Computed values

With LDA, we obtain for an uncharged 180° domain wall in an NbOI2-type monolayer of NbOClBr (Cl above, Br below) (started between two pairs of chains, two walls per 4 cells) (remark: not checked against measurements; the wall may be at a saddle, and functionals differ widely) a wall energy (negative if stripes are preferred) of 0.02 meV/Å, a wall width (from the steepest gradient between rows) of 4.1 Å and a peak polar displacement between the walls as a share of the uniform layer's of 1.
Calculations on an uncharged 180° domain wall in an SnS-type monolayer of GeSe (at +2% strain along the armchair axis with the other axis held, started on a row with an upper metal, two walls per 6 cells) with GGA-PBEsol (remark: not checked against measurements; the wall may be at a saddle, and functionals differ widely) yield a wall energy (negative if stripes are preferred) of 40.78 meV/Å and a peak polar displacement between the walls as a share of the uniform layer's of 0.58.
With LDA, we obtain for an uncharged 180° domain wall in an SnS-type monolayer of Ge2SSe (Ge and S above, Ge and Se below) (starting from a between-rows wall, a two-wall supercell 10 cells long) (remark: not checked against measurements; the wall may be at a saddle, and functionals differ widely) a wall energy (negative if stripes are preferred) of 46.08 meV/Å, a wall width (from the steepest gradient between rows) of 6.5 Å and a peak polar displacement between the walls as a share of the uniform layer's of 0.97.
Calculations on an electrically neutral 180° domain boundary in monolayer PbSnS₂ (SnS type) whose upper half holds Sn and S and lower half Pb and S (starting from a between-rows wall, a two-wall supercell 6 cells long) with r²SCAN+rVV10 (remark: not checked against measurements; the wall may be at a saddle, and functionals differ widely) yield a wall energy (negative if stripes are preferred) of 19.57 meV/Å and a peak polar displacement between the walls as a share of the uniform layer's of 0.90.